First-principles data

1. MeSH adsorbed on bare Cu(111), intact molecule, surface coverage 1.14 nm^-2: vdW-DF2 shortest bond from adsorbate S to surface Cu 2.57 angstrom